Simulation summary

AuZnAgSiTe4 in I-4 by r2SCAN -> shear modulus 19 GPa, Young's modulus E 51 GPa
CuLaSi3 in I4mm by PBEsol -> shear modulus 49 GPa, Young's modulus E 127 GPa
Cu2Lu2O5 in Pna21 by r²SCAN+U -> shear modulus 60 GPa, Young's modulus E 158 GPa
ZnCdHg2Se4 in P-42m by r2SCAN -> shear modulus 17 GPa, Young's modulus E 46 GPa